DFT results

Si-doped diamond (Fd-3m) with [Si] = 5.5×10²¹ cm⁻³ (3.12 at.% on C sites), regularly spaced neutral dopants, constrained to the pristine r2SCAN cell / r²SCAN (remark: not checked against measurements) / theoretical lattice-strain component of ΔEg upon doping: -0.117 eV
HfO2 (amorphous, 6.7 surface OH per nm²), C atom (bonded to H, 2 C and Hf; one of 5 alike) of intact adsorbed HfCp(NMe2)3, θ = 0.84 nm⁻² / r²SCAN ΔSCF on r²SCAN+rVV10 geometries (remark: not checked against measurements; one small patch, and a learned potential made the glass; at best metastable, as a reacted form is lower; a bond of the surface opens) / initial-state part of the C 1s shift (relative to C bonded to H, 2 C and Hf in gaseous HfCp(NMe2)3): 0.09 eV
gas-phase dissociative ionization e⁻ + HfCp(NMe2)2 → HfCp(NMe2) + NMe2⁺ (rearranged) + 2 e⁻ / r²SCAN-D4//ωB97X-D3(BJ) (remark: not checked against measurements) / reaction threshold energy from thermochemistry at 0 K: 9.90 eV
a Ga vacancy near the interface of Si3N4 on the polar faces of Al0.25Ga0.75N, 3.2 Å into the Al0.25Ga0.75N from interface 1, the metal face, (0001), of Al0.25Ga0.75N against Si3N4, at a site bonded to 4 N / TASK (remark: one site in one model; a metastable level in HSE06; the defect moves or rebonds away from this site; includes a wider rearrangement of the stack; the same calculation in HSE06 missed its lab check) / (+3/+2) charge transition level above the VBM of Al0.25Ga0.75N: 0.63 eV
WSSe bilayer sliding from AbA BcB to AbA CaC stacking, lower layer Se-W-S and upper layer S-W-Se from the bottom, P = 4 GPa along the layer normal, ABC notation starting at the bottom, uppercase for anion sites / r²SCAN+rVV10 (remark: this method missed its lab check) / shear DW width (FK model): 2.77 nm
gas-phase adduct of HfHF3 with H2 preceding protonolysis to HfH2F2 and HF, multiplicity: singlet / PW6B95-D3(BJ)//ωB97X-D3(BJ) (remark: not checked against measurements) / enthalpy relative to the separated reactants at 298 K: -2.0 kJ/mol
In3AlAs4 (P-43m), bismuth-for-aluminum substitution, alloy with an ordered atomic arrangement / DD-RSH-CAM (remark: spin-orbit coupling matters here, and is left out) / (+1/+2) defect level above the top of the valence band: 0.31 eV / (+1/+2) defect level below the bottom of the conduction band: 0.85 eV / (0/+1) defect level above the top of the valence band: 0.75 eV / (0/+1) defect level below the bottom of the conduction band: 0.40 eV
monoclinic ZrO2, tungsten-for-zirconium substitution, q = -1, S = 3/2, approximately C1 symmetry / HSE06 / total oxygen spin population: 0.61 electrons / total tungsten spin population: 2.23 electrons / total zirconium spin population: 0.15 electrons
Hf (P63/mmc), gold diffusion via vacancies, Hf-site substitutional–vacancy pair, vacancy also on the Hf site / r²SCAN (remark: this method missed its lab check on differences between solutes) / Ea for diffusion, equilibrium cv: 3.20 eV / activation energy of diffusion at a fixed vacancy concentration: 0.68 eV
amorphous phase of In-Ga-Zn-O with 2:3:1 cation stoichiometry, O atom (bonded to 2 Ga and 1 Zn; 3.46 Å from the defect) at interstitial H (charge -1; as a hydroxyl; nearest metals Zn at 2.3 Å, Zn at 2.4 Å, Ga at 2.5 Å, Ga at 2.6 Å and Zn at 2.7 Å) / LAK on r²SCAN geometries (remark: such values missed their lab check; a learned potential made the glass; metals trap two of the electrons, and in HSE06 such forms are almost never as stable as charge +1) / nuclear quadrupole coupling constant C_Q of ¹⁷O: 5.82 MHz
transition state for S diffusion into Ru(10-11), 1.5 S/nm², most stable surface site ↔ most stable subsurface site at 2.15–4.3 Å depth / rev-vdW-DF2 (remark: the saddle leads to a state with a displaced host atom) / lower of the two S vibrational frequencies perpendicular to the path (host atoms fixed): 282 cm-1 / frequency ν of the stiffer of the two S vibrations perpendicular to the diffusion path, host held fixed: 343 cm-1
non-crystalline Ga-Zn oxide of metal composition Ga:Zn = 2:1, O atom (bonded to 2 Ga and 2 Zn; 3.94 Å from the defect) at interstitial H (charge +1; as a hydroxyl; nearest metals Ga at 2.3 Å, Zn at 2.5 Å, Zn at 2.5 Å, Ga at 2.9 Å and Ga at 3.1 Å) / HSE06 on r²SCAN geometries (remark: such values missed their lab check; a learned potential made the glass) / nuclear quadrupole coupling constant C_Q of ¹⁷O: -3.55 MHz